Simulation summary

Crystal & Space group & Functional & Formation energy from the elements [eV atom⁻¹] \\
\hline
monoclinic MgAl$_{2}$GeN$_{4}$ & Pm & PBEsol & -1.0 \\